Calculated properties

Si(110):H with a single H on every topmost Si atom, Cl atom (in Cl3Hf; bonded to Hf; one of 3 alike) of the adsorbed product of the step Si-H* + HfCl4 → Si-HfCl3* + HCl, adsorbed at an areal density of 0.80/nm² by PBEsol ΔSCF on r2SCAN+rVV10 geometries (remark: its lab check passed, but had no case like this; the product may have lower forms) => Cl 2p3/2 BE (vs. E_vac of the adsorbate-free surface, one-point calibration to experiment) 204.39 eV
amorphous InGaZnO4 with 6.9 OH per nm², Cl atom (bonded to Al, and to Zn of the surface; accepting an H bond from O) of intact adsorbed AlMe2Cl, coverage 0.86 per nm² by PBEsol ΔSCF on r2SCAN+rVV10 geometries (remark: its lab check passed, but had no case like this; one small patch, and a learned potential made the glass; the surface is metastable, as it has a lower form; a bond of the surface opens) => Cl 2p3/2 BE (vs. E_vac of the adsorbate-free surface, one-point calibration to experiment) 204.06 eV
Si3N4(0001) (β phase, NH2: 6.0 nm⁻², NH: 6.0 nm⁻²), Cl atom (bonded to 3 F, and to N of the surface) of intact adsorbed ClF3, adsorbed at an areal density of 0.67/nm² by PBEsol ΔSCF on r2SCAN+rVV10 geometries (remark: its lab check passed, but had no case like this; at best metastable, as a reacted form is lower; less sure, as electrons probably drifted into a level that the hole pulls down) => Cl 2p3/2 BE (vs. E_vac of the adsorbate-free surface, one-point calibration to experiment) 206.90 eV
clean RuAl(110) surface, Cl atom (in Cl3Nb; bonded to Nb; Cl-Nb 2.31 Å) of reacted NbCl5 (split into Cl3Nb (on Al and Ru) and 2 × Cl (on Al and Ru)), adsorbed at an areal density of 1.00/nm² by r2SCAN ΔSCF on r2SCAN+rVV10 geometries (remark: its lab check passed, but had no case like this; other products may be lower) => binding energy Eb of the chlorine 2p3/2 level with respect to the Fermi energy after calibration to one experimental line 198.29 eV
fluorinated monoclinic HfO2(001), with 7.6 bridging F per nm², Cl atom (bonded to Hf of the surface) of reacted SiMe3Cl (split into C3H9Si (on O) and Cl (on Hf)), coverage 0.95 per nm² by r2SCAN ΔSCF on r2SCAN+rVV10 geometries (remark: its lab check passed, but had no case like this; one of several forms of this termination; the surface is metastable, as it has a lower form; other products may be lower) => Cl 2p3/2 BE (vs. E_vac of the adsorbate-free surface, one-point calibration to experiment) 203.62 eV
bare W(110), Cl atom (bonded to Mo, and to W of the surface; one of 2 alike) of intact adsorbed MoCl5, coverage 0.88 per nm² by PBEsol ΔSCF on r2SCAN+rVV10 geometries (remark: its lab check passed, but had no case like this; may be in another magnetic state; at best metastable, as a reacted form is lower) => binding energy Eb of the chlorine 2p3/2 level with respect to the Fermi energy after calibration to one experimental line 198.75 eV
clean NiSi(010) (Pnma setting, b the shortest axis), Cl atom (bonded to W, and to Ni of the surface) of intact adsorbed WOCl4, adsorbed at an areal density of 0.89/nm² by r2SCAN ΔSCF on r2SCAN+rVV10 geometries (remark: its lab check passed, but had no case like this; the thin slab distorts; the surface is metastable, as it has a lower form; at best metastable, as a reacted form is lower) => binding energy Eb of the chlorine 2p3/2 level with respect to the Fermi energy after calibration to one experimental line 198.61 eV
uncovered (0001) face of ruthenium, Cl atom (bonded to 3 Ru of the surface; one of 2 alike) of reacted Cl2 (split into 2 × Cl (on Ru)), adsorbed at an areal density of 0.99/nm² by r2SCAN ΔSCF on r2SCAN+rVV10 geometries (remark: other products may be lower) => binding energy Eb of the chlorine 2p3/2 level with respect to the Fermi energy after calibration to one experimental line 198.84 eV
Mo(110), with half a layer of O in threefold hollows (2×1), Cl atom (in Cl3Hf; bonded to Hf, and to 2 Mo of the surface) of the adsorbed product of the step HfCl4 → HfCl3* + Cl*, coverage 0.89 per nm² by r2SCAN ΔSCF on r2SCAN+rVV10 geometries (remark: its lab check passed, but had no case like this; the product may have lower forms) => binding energy Eb of the chlorine 2p3/2 level with respect to the Fermi energy after calibration to one experimental line 198.80 eV
hydroxylated α-Al2O3(0001) termination with 15.3 μ-OH/nm², Cl atom (bonded to Ta; accepting 2 H bonds from O; one of 5 alike) of intact adsorbed TaCl5, adsorbed at an areal density of 0.73/nm² by r2SCAN ΔSCF on r2SCAN+rVV10 geometries (remark: its lab check passed, but had no case like this; a bond of the surface opens) => Cl 2p3/2 BE (vs. E_vac of the adsorbate-free surface, one-point calibration to experiment) 203.25 eV
bare Rh(111), Cl atom (bonded to Nb) of intact adsorbed NbCl5, coverage 1.01 per nm² by r2SCAN ΔSCF on r2SCAN+rVV10 geometries (remark: its lab check passed, but had no case like this; at best metastable, as a reacted form is lower; a charge-transfer final state, so the main line may lie higher) => binding energy Eb of the chlorine 2p3/2 level with respect to the Fermi energy after calibration to one experimental line 197.47 eV
monoclinic ZrO2(-111) hydroxylated to 4.5 bridged OH groups/nm², Cl atom (bonded to Zr of the surface; accepting an H bond from O) of reacted SiHCl3 (split into Cl2HSi (on O and Zr) and Cl (on Zr)), adsorbed at an areal density of 0.75/nm² by PBEsol ΔSCF on r2SCAN+rVV10 geometries (remark: its lab check passed, but had no case like this; other products may be lower) => Cl 2p3/2 BE (vs. E_vac of the adsorbate-free surface, one-point calibration to experiment) 203.14 eV
clean CoSi2(111) surface with Si–Co–Si trilayer termination, Cl atom (in CH3AlCl; bonded to Al, and to Si of the surface) of reacted AlMe2Cl (split into CH3AlCl (on Co and Si) and CH3 (on Si)), adsorbed at an areal density of 0.91/nm² by RPBE ΔSCF on r2SCAN+rVV10 geometries (remark: its lab check passed, but had no case like this; other products may be lower) => binding energy Eb of the chlorine 2p3/2 level with respect to the Fermi energy after calibration to one experimental line 199.08 eV
uncovered (111) face of aluminum, Cl atom (in Cl3MoO; bonded to Mo, and to Al of the surface; one of 3 alike) of the adsorbed product of the step MoOCl4 → MoOCl3* + Cl*, adsorbed at an areal density of 0.91/nm² by r2SCAN ΔSCF on r2SCAN+rVV10 geometries (remark: its lab check passed, but had no case like this; the product may have lower forms) => binding energy Eb of the chlorine 2p3/2 level with respect to the Fermi energy after calibration to one experimental line 198.89 eV
Ir(111)-(2×2) with 0.25 ML of O in fcc sites, Cl atom (in a molecule with no bond to the surface; bonded to 2 F) of intact adsorbed ClF3, adsorbed at an areal density of 0.98/nm² by PBEsol ΔSCF on r2SCAN+rVV10 geometries (remark: its lab check passed, but had no case like this; partly dissociated, with a bond stretched by over 18%; at best metastable, as a reacted form is lower; a charge-transfer final state, so the main line may lie higher) => binding energy Eb of the chlorine 2p3/2 level with respect to the Fermi energy after calibration to one experimental line 201.06 eV
clean GaAs(110) surface, Cl atom (in Cl3Hf; bonded to Hf; one of 3 alike) of the adsorbed product of the step HfCl4 → HfCl3* + Cl*, adsorbed at an areal density of 0.74/nm² by HSE06 ΔSCF on r2SCAN+rVV10 geometries (remark: its lab check passed, but had no case like this; the product may have lower forms) => Cl 2p3/2 BE (vs. E_vac of the adsorbate-free surface, one-point calibration to experiment) 204.79 eV
clean C54 TiSi2(001) surface, Cl atom (bonded to B, and to Ti of the surface; one of 3 alike) of intact adsorbed BCl3, adsorbed at an areal density of 0.64/nm² by r2SCAN ΔSCF on r2SCAN+rVV10 geometries (remark: its lab check passed, but had no case like this; the thin slab distorts; the surface is metastable, as it has a lower form) => binding energy Eb of the chlorine 2p3/2 level with respect to the Fermi energy after calibration to one experimental line 199.98 eV
α-cristobalite SiO2(101) with 4.9 single silanols per nm², Cl atom (in Cl3H2HfO3Zr; bonded to Hf; accepting an H bond from O; one of 3 alike) of the adsorbed product of the step Zr-O-H* + HfCl4 → Zr-O-HfCl3* + HCl (earlier: ZrCl4 binds at O-H and loses Cl as HCl, then H2O replaces the grafted group's Cl with OH, releasing HCl (three times)), coverage 0.61 per nm² by HSE06 ΔSCF on r2SCAN+rVV10 geometries (remark: its lab check passed, but had no case like this; the product may have lower forms) => Cl 2p3/2 BE (vs. E_vac of the adsorbate-free surface, one-point calibration to experiment) 204.74 eV
clean (100) facet of the cubic polymorph of TaN (distorted structure), Cl atom (bonded to Ta of the surface; Cl-surface Ta 2.41 Å) of reacted Cl2 (split into 2 × Cl (on Ta)), adsorbed at an areal density of 0.65/nm² by PBEsol ΔSCF on r2SCAN+rVV10 geometries (remark: its lab check passed, but had no case like this; the thin slab distorts; the surface is metastable, as it has a lower form; the slab is probably too thin, so it may be 0.4 eV off; other products may be lower) => binding energy Eb of the chlorine 2p3/2 level with respect to the Fermi energy after calibration to one experimental line 198.47 eV
fluorinated wurtzite ZnO(10-10), with 11.9 F per nm², Cl atom (in Cl3Hf; bonded to Hf, and to Zn of the surface) of reacted HfCl4 (split into Cl3Hf (on F, O and Zn) and Cl (on Zn)), coverage 0.75 per nm² by r2SCAN ΔSCF on r2SCAN+rVV10 geometries (remark: its lab check passed, but had no case like this; the surface is metastable, as it has a lower form; other products may be lower) => Cl 2p3/2 BE (vs. E_vac of the adsorbate-free surface, one-point calibration to experiment) 205.87 eV
clean GaN(10-10) surface, Cl atom (bonded to Ga of the surface) of reacted BCl3 (split into BCl2 (on N) and Cl (on Ga)), adsorbed at an areal density of 1.01/nm² by PBEsol ΔSCF on r2SCAN+rVV10 geometries (remark: its lab check passed, but had no case like this; other products may be lower) => Cl 2p3/2 BE (vs. E_vac of the adsorbate-free surface, one-point calibration to experiment) 202.95 eV
TiN(111) with a complete NH monolayer at the would-be N positions, Cl atom (in Cl3Hf; bonded to Hf; accepting an H bond from N; one of 3 alike) of the adsorbed product of the step N-H* + HfCl4 → N-HfCl3* + HCl, adsorbed at an areal density of 1.08/nm² by RPBE ΔSCF on r2SCAN+rVV10 geometries (remark: its lab check passed, but had no case like this; an idealized termination; the product may have lower forms) => binding energy Eb of the chlorine 2p3/2 level with respect to the Fermi energy after calibration to one experimental line 198.53 eV
AlN(0001) with 75% F coverage relative to the top-layer Al sites, Cl atom (in Cl3Si; bonded to Si; Cl-Si 1.98 Å; one of 2 alike) of reacted SiCl4 (split into Cl3Si (on F) and Cl (on Al)), adsorbed at an areal density of 1.00/nm² by HSE06 ΔSCF on r2SCAN+rVV10 geometries (remark: its lab check passed, but had no case like this; the slab has an unscreened polarization field; the slab's own field lowers the top's lines by roughly 0.55 eV against the substrate's; other products may be lower) => Cl 2p3/2 BE (vs. E_vac of the adsorbate-free surface, one-point calibration to experiment) 206.85 eV